Simulation summary

Crystal  Space group  Functional  Result  observed
AgAu2Ge  Fm-3m, cubic  DFT (r2SCAN)  DOS(EF) 0.17 per eV per atom  -
AgGa6Pd2  C2/m, monoclinic  DFT (r2SCAN)  hyperbolic spectral bandwidth Δ(ħω) 0.00 eV; mean imaginary part of the interband dielectric function from 800 to 2500 nm 34  -
K3LiNp2Se6  C2/m, monoclinic  r2SCAN+rVV10  formation energy relative to the convex hull 2 meV atom⁻¹; cohesive energy 4.15 eV/atom; theoretical density 5.20 g/cm³; DFT+SOC formation energy -1.606 eV/atom  -
Au2MgY2  P4/mbm, tetragonal  DFT (r2SCAN)  elastic modulus c11 99.0 GPa; elastic modulus c12 73.5 GPa; elastic modulus c13 68.4 GPa; elastic modulus c33 107 GPa; elastic modulus c44 23.0 GPa; elastic modulus c66 29.2 GPa  -
HfNa2S6U2  C2/m, monoclinic  DFT (r2SCAN)  U 6d electron count per atom (filled states) 2.1; U 5f electron count per atom (filled states) 3.1; normalized first moment of the occupied U 5f projected density of states about EF -0.72 eV; Hf 5d electron count per atom (filled states) 2.6; S 3p electron count per atom (filled states) 4.7; normalized first moment of the occupied S 3p projected density of states about EF -3.99 eV  -
IrS2  Pnma, orthorhombic  DFT (r2SCAN)  G 82.0 GPa; modulus of elasticity 205 GPa; Poisson's ratio ν 0.25; theoretical density 8.43 g/cm³; bulk modulus B 137 GPa; universal anisotropy 0.22  density = 8.43 g/cm³ (300 K)
Pd8AuGa2  Immm  DFT (r2SCAN)  DOS at the Fermi level (SOC included) 0.41 per eV per atom  -
K3LuO8V2  P2_1/m, monoclinic  r2SCAN shifted to the HSE06 gap  direct absorption edge (α = 1 μm⁻¹) 5.24 eV; calculated onset–gap separation (E_onset − E_gap) 0.07 eV; direct absorption edge (α = 10 μm⁻¹) 5.31 eV; α_dir(589 nm) 0.00 per μm; ideal solar conversion efficiency of a 0.5 micron thick PV cell without phonon-assisted absorption 0.0 %  -
KGa(SeO3)2  Pnma  DFT (r2SCAN)  G 30.3 GPa; modulus of elasticity 74.3 GPa; Poisson's ratio ν 0.23; theoretical density 4.10 g/cm³; bulk modulus B 38.7 GPa; universal anisotropy 1.6  -
SrNp2N4  Cmcm  DFT (r2SCAN)  absolute local spin moment on Np including SOC 1.67 μ_B  -
CsF6Fe2  C2/m, monoclinic  r2SCAN+U  electric field gradient Vzz at Cs 0.68 ×10²¹ V/m²; asymmetry parameter of the electric field gradient at Cs 0.96; absolute value of the nuclear quadrupole coupling constant of cesium 0.057 MHz; highest zero-field quadrupole resonance frequency of the Cs nuclei 0.011 MHz  -
AsScTeY  R3m, rhombohedral  r2SCAN+rVV10  plasma frequency 2.94 eV; Fermi velocity vF (rms) 3.91 ×10⁵ m/s; electrical resistivity times electron MFP 23.0 ×10⁻¹⁶ Ω m²; minimum plasma energy ħω_p 1.46 eV; highest plasma frequency ωp in any direction 3.46 eV; resistivity × MFP along the best axis 17.1 ×10⁻¹⁶ Ω m²  -
Cu4Dy4K2S9  C2/m, monoclinic  DFT (r2SCAN)  electric field gradient Vzz at K -1.12 ×10²¹ V/m²; asymmetry parameter of the electric field gradient at K 0.23; absolute value of the nuclear quadrupole coupling constant of potassium 1.64 MHz; highest zero-field quadrupole resonance frequency of the K nuclei 0.825 MHz  -
K3ScP2  Ibam  r2SCAN+rVV10  average QTAIM charge of K 0.75 e; average QTAIM charge of Sc 1.65 e; average QTAIM charge of P -1.95 e  -
Hf3In4Mg  Pmna, orthorhombic  DFT (r2SCAN)  ρλ figure of merit along the worst transport axis 34.9 ×10⁻¹⁶ Ω m²  -
CoGe2Mg  Cmcm, orthorhombic  DFT (r2SCAN)  reflectivity (450 nm) 52 %; reflectivity (550 nm) 51 %; reflectivity (633 nm) 53 %; reflectivity (650 nm) 54 %  -